crystal & space group & case & method & remark & axial stress under uniaxial loading (tensile positive) [GPa] \\
\hline
γ-brass Ag5Zn8 & - & -3% [111] uniaxial strain & DFT-PBEsol & - & -3.785 \\
WMoO6 & P21 & +1.5% [100] uniaxial strain & DFT-r2SCAN & - & 1.301 \\
Ba3ZrTi2O9 & P4mm & -1% [001] uniaxial strain & DFT-PBEsol & doubtful: the cell's symmetry or starting geometry may have kept it from a lower structure & -1.163 \\
GeSi3O8 & Immm & -3% [010] uniaxial strain & DFT-PBEsol & - & -17.90 \\
LaOs3Si2 & P6/mmm & -1% [11-20] uniaxial strain & DFT-PBEsol & - & -1.569 \\
ScCu2PS2 & I4/mmm & -2% [100] uniaxial strain & DFT-PBEsol & doubtful & -1.895 \\
BiSbTe & P3m1 & uniaxial [1-100] strain of +4.5%, laterally clamped & DFT-PBEsol & - & 3.071 \\
double perovskite La2CrFeO6 & R-3 & uniaxial [0001] strain of -3%, laterally clamped & DFT-PBE & not the ground state & -1.669 \\